First-principles data

Calculations on the reaction Hf(CH3O)(MeCp)2(NH3)* → Hf(CH3O)(MeCp)2(NH2)* + H* on Hf/N-terminated HfN(100) with r2SCAN+rVV10//rev-vdW-DF2 (remark: this method puts whole depositions too far uphill) yield a reaction energy (each species adsorbed separately) of -1.97 eV.
Calculations on the reaction Al(N(CH3)2)2(Me-amd)* → Al(N(CH3)2)(Me-amd)* + N(CH3)2* on Al/Cu-terminated θ-CuAl2(101) (Me-amd: N,N'-dimethylacetamidinate) with rev-vdW-DF2 (remark: this method puts whole depositions too far uphill) yield a reaction energy (each species adsorbed separately) of -0.37 eV.